At the r²SCAN level, monoclinic Ni₂Nb₈O₁₅ (C2/c, No. 15) shows a modulus of elasticity in shear of 76 GPa and an elastic modulus of 203 GPa.

According to r²SCAN, orthorhombic Ba₃Al₂P₄ (Pnma, No. 62) has a modulus of elasticity in shear of 26 GPa and an elastic modulus of 65 GPa.

According to r²SCAN, hexagonal Ti₂SiC (P6₃/mmc, No. 194) has a modulus of elasticity in shear of 129 GPa and an elastic modulus of 311 GPa.

According to r²SCAN, CaGa3 (Pm-3m) has a modulus of elasticity in shear of 40 GPa and an elastic modulus of 94 GPa.

At the r²SCAN level, Ca6ZrO8 (Fm-3m) shows a modulus of elasticity in shear of 73 GPa and an elastic modulus of 179 GPa.

According to r²SCAN, trigonal AgAsTeO₆ (P-31c, No. 163) has a modulus of elasticity in shear of 33 GPa and an elastic modulus of 88 GPa.

According to LDA, orthorhombic V₅P₂N (Pbam, No. 55) has a modulus of elasticity in shear of 136 GPa and an elastic modulus of 347 GPa.

At the r²SCAN level, orthorhombic CsTb₂CuSe₄ (Cmcm, No. 63) shows a modulus of elasticity in shear of 28 GPa and an elastic modulus of 70 GPa.

At the r²SCAN level, Zr4Cr4Si7 (I4/mmm) (no spin) shows a modulus of elasticity in shear of 116 GPa and an elastic modulus of 287 GPa.

At the r²SCAN level, Hf9W4As (P63/mmc) shows a modulus of elasticity in shear of 73 GPa and an elastic modulus of 189 GPa.

At the r²SCAN level, Na2Zn2O3 (P43212) shows a modulus of elasticity in shear of 33 GPa and an elastic modulus of 87 GPa.

At the r2SCAN+rVV10 level, LiGeCl3 (R3c) shows a modulus of elasticity in shear of 7 GPa and an elastic modulus of 19 GPa.

According to r2SCAN+rVV10, CsSb5Te8 (C2/m) has a modulus of elasticity in shear of 12 GPa and an elastic modulus of 32 GPa.

According to r2SCAN+U, orthorhombic TiV₂O₄ (Cmmm, No. 65) has a modulus of elasticity in shear of 80.7 GPa and an elastic modulus of 200 GPa.

According to r²SCAN, MgZn2-type ScRe₂ has a modulus of elasticity in shear of 78 GPa and an elastic modulus of 210 GPa.

According to r²SCAN, tetragonal Ho₅Ni₂Bi (I4/mcm, No. 140) has a modulus of elasticity in shear of 23 GPa and an elastic modulus of 61 GPa.